* (101̄0)-oriented Cu₄InMn surface (P6₃mc), film 4.2 angstroms in thickness: HSE12 calculated band gap 0.00 eV